First-principles data

With DFT-LDA, we obtain for NbMoWCrN<sub>2</sub> [P4mm, #99] a magnetic moment of 0.25 μB per atom.
Calculations on an iridium dopant on a bismuth site in Bi2 Ge3 O9 [P63/m, No. 176] (1 of 4 replaced) with DFT-LDA (remark: doubtful: it includes the strain energy of another functional's geometry) yield a substitution energy of 4.84 eV.
Calculations on the (110) surface of WRu<sub>2</sub>Zn [P4/mmm, #123] (thickness t = 6.5 Å) with r²SCAN yield a density of states within about 0.2 eV of the Fermi level of 0.885 states/eV per atom.
Calculations on v<sub>Te</sub><sup>×</sup> (site 3 of 7) in Cd<sub>2</sub>Hg<sub>3</sub>Zn<sub>2</sub>Te<sub>7</sub> [Cm, #8] (relative to the pure elements, supercell of 42 atoms) with AM05 (remark: doubtful: it includes the strain energy of another functional's geometry) yield a formation energy of 2.50 eV.
Calculations on InGaTeS<sub>5</sub> [P1, #1] with SevenNet-l3i5+D3(BJ) (machine-learned potential) yield an elastic Debye temperature of 174.0 K.
With r2SCAN+rVV10, we obtain for an atomically thin sheet of CdCl2-type CoCl<sub>2</sub> (1L nanosheet) a largest spin moment on one atom of 2.626 μB.
Calculations on SiCN<sub>2</sub> [Pmn2<sub>1</sub>, #31] with PET-MAD-S 1.6 (machine-learned potential) yield a volume of 8.9 Å³ per atom.
With mBEEF, we obtain for v<sub>Si</sub><sup>×</sup> (11-fold site) in Fe<sub>2</sub>Si<sub>3</sub> [P-3m1, #164] (silicon-rich, 30 atoms/cell) (remark: doubtful: it includes the strain energy of another functional's geometry) a formation energy of 2.76 eV.
With MACE-MPA-0 (machine-learned potential), we obtain for corundum-type Ti<sub>2</sub>O<sub>3</sub> a shear modulus (Hill average) of 48.75 GPa, a Young's modulus (Hill average) of 135.7 GPa, an elastic constant C11 of 265.7 GPa, an elastic constant C12 of 181.4 GPa, an elastic constant C13 of 178.6 GPa and an elastic constant C33 of 268.3 GPa. Experiment gives it a shear modulus of 94.5 GPa.
Calculations on Y substituting for Sr in layered perovskite Sr2RuO4 [I4/mmm] (1 in 10) with HSEsol (remark: doubtful: this method may have relaxed the cell to another structure than the given one) yield a density of states within about 0.4 eV of the Fermi level of 0.311 states/eV per atom.
Calculations on La<sub>Mg</sub><sup>×</sup> in MgLa<sub>2</sub>Ge<sub>2</sub> [P4/mbm, #127] (relative to the pure elements, supercell of 30 atoms) with rev-vdW-DF2 (remark: doubtful: it includes the strain energy of another functional's geometry) yield a formation energy of 0.39 eV.
With HSE, we obtain for the (10-10) surface of MgRuAs [P-62m, #189] (thickness t = 17.3 Å) (remark: doubtful: it includes the strain energy of another functional's geometry) a surface energy of 1.53 J/m².
Calculations on the (001) surface of Sr2Ga3 [Cmcm] (8.6 Å film) with HSE yield a calculated band gap of 0.00 eV.
With r²SCAN, we obtain for Va<sub>Se</sub><sup>×</sup> (next to 1 Hf and 2 Ti) in a sheet of HfTiVSe<sub>6</sub> (calculated in a cell of 27 atoms) a density of states within about 0.4 eV of the Fermi level of 0.255 states/eV per atom, a spin polarisation near the Fermi level of 77.72 %, a net spin moment of the cell of 5 μB and a largest spin moment on one atom of 1.663 μB.
With HSE03, we obtain for the (110) surface of Sr<sub>2</sub>Nb<sub>2</sub>O<sub>7</sub> [C2/m, #12] (thickness t = 11.2 Å) a calculated band gap of 5.44 eV. Experiment gives bulk Sr2Nb2O7 (layered perovskite, Cmc21) a band gap of 4.0 eV.
Calculations on the (100) surface of YZnNiGe2 [I-4m2] (6.0 Å film) with BEEF-vdW (remark: doubtful) yield a density of states within about 0.2 eV of the Fermi level of 0.585 states/eV per atom.
Calculations on Sn<sub>Si</sub> in wurtzite-stannite Cu<sub>2</sub>CdSiSe<sub>4</sub> (on 1 of 4 sublattice sites) with PBE0-1/3 yield a calculated widest gap near the Fermi level of 2.572 eV and a calculated gap between filled and empty levels of 2.572 eV.
Calculations on Hg substituting for In in In2Si2O7 [Fd-3m] (1 in 8) with optPBE-vdW yield a net spin moment of the cell of 0.999 μB and a largest spin moment on one atom of 0.103 μB.
Calculations on Se<sub>S</sub> (site 3 of 4) in PtSTe [Pm, #6] (on 1 of 16 sublattice sites) with HSE06+D3(BJ) (remark: doubtful: it relaxed to a cell whose proportions differ from the given one's by over 8%) yield a substitution energy of -0.03 eV.
With DFT-LDA, we obtain for MnS2 [Pm] a density of states within about 0.4 eV of the Fermi level of 0.365 states/eV per atom and a largest spin moment on one atom of 2.416 μB. Measurements on MnS2 (Pa-3) find an ordered moment of 5 μB (for Mn, 4.2 K).
With HSE, we obtain for the (010) surface of In3Ga2P3Sb2 [Cm] (4.2 Å film) an electron affinity of 3.36 eV.
Calculations on the (11-20) surface of Sc<sub>4</sub>SnC<sub>2</sub>Se [P-6m2, #187] (thickness t = 5.1 Å) with HSE yield an ionization energy of 3.82 eV.
Calculations on ZrNb<sub>2</sub>V<sub>3</sub>Ir<sub>2</sub> [C2, #5] with MS2 (remark: doubtful: it includes the strain energy of another functional's geometry) yield a formation energy of -0.39 eV per atom.
With GGA-PBEsol, we obtain for Hf<sub>3</sub>Zn<sub>2</sub> [P4/mmm, #123] a volume of 18.2 Å³ per atom.
Calculations on the (10-10) surface of Y<sub>6</sub>FeSn<sub>2</sub> [P-62m, #189] (thickness t = 7.0 Å) with GGA-PBEsol yield a magnetic moment of 0.00 μB per atom.
With r2SCAN+D3(BJ), we obtain for Sb<sub>Bi</sub> (3-fold site) in BiAt [C2/m, #12] (on 1 of 12 sublattice sites) a substitution energy of 0.05 eV.
With DFT-LDA, we obtain for the (010) surface of Pb<sub>4</sub>SnS<sub>4</sub>Se [Cm, #8] (thickness t = 6.3 Å) (remark: doubtful: it includes the strain energy of another functional's geometry) a surface energy of 0.65 J/m².
With HSE, we obtain for the (100) surface of K<sub>2</sub>NaScF<sub>6</sub> [I4/m, #87] (thickness t = 8.9 Å) a surface energy of 0.58 J/m².
With HSE, we obtain for v<sub>Zr</sub><sup>×</sup> in Mg<sub>3</sub>ZrIr<sub>4</sub> [Im-3m, #229] (calculated in a cell of 32 atoms) (remark: doubtful: the average over energy may be far from the value at the Fermi level itself, and can even change the other way) a density of states within about 0.4 eV of the Fermi level of 0.327 states/eV per atom.
With HSE, we obtain for Bi<sub>Te</sub> (next to 1 Cd and 3 Zn) in CdZnSeTe [Pm, #6] (on 1 of 8 sublattice sites) (remark: doubtful: it includes the strain energy of another functional's geometry) a substitution energy of 2.49 eV.
With DFT-LDA, we obtain for the (001) surface of Hf<sub>4</sub>NO [P2<sub>1</sub>/c, #14] (thickness t = 14.0 Å) a work function of 3.34 eV.
Calculations on Nb<sub>Zr</sub> (14-fold site) in Zr<sub>3</sub>MoRh<sub>2</sub> [P4/mmm, #123] (on 1 of 12 sublattice sites) with r²SCAN yield a lattice constant a of 3.312 Å, a lattice constant c of 9.736 Å, a mean distance from the doped site to its 14 nearest neighbours of 3.031 Å and a change in volume per atom of -0.859 %.